Calculated properties

Al2CS in I-42d was studied in OFR2, where its computed band gap equals 1.74 eV.